DFT results

DFT (r2SCAN) gives YNp5P6 (#12) a resistivity times mean free path along worst axis of 53.9 ×10⁻¹⁶ Ω m² and a spin polarisation of current of -13 %.
r²SCAN+U gives Ce7O12 (#148) a resistivity times mean free path along worst axis of 168 ×10⁻¹⁶ Ω m² and a spin polarisation of current of 100 %.
DFT (r2SCAN) gives In2CrS4 (#74) a resistivity times mean free path along worst axis of 567 ×10⁻¹⁶ Ω m².
DFT (r2SCAN) predicts that Y5Ir4Sn (#123) has a resistivity times mean free path along worst axis of 26.1 ×10⁻¹⁶ Ω m² and a spin polarisation of current of -6 %.
DFT (r2SCAN) gives Y5Ga4 (#12) a resistivity times mean free path along worst axis of 37.7 ×10⁻¹⁶ Ω m² and a spin polarisation of current of 37 %.
DFT (r2SCAN) predicts that La2Pd2Pt5Sb (#127) has a resistivity times mean free path along worst axis of 40.5 ×10⁻¹⁶ Ω m².
DFT (r2SCAN) gives FeCu4Au5 (P4/mmm) a resistivity times mean free path along worst axis of 20.8 ×10⁻¹⁶ Ω m².
DFT (r2SCAN) predicts that SmCuPb (#186) has a resistivity times mean free path along worst axis of 144 ×10⁻¹⁶ Ω m².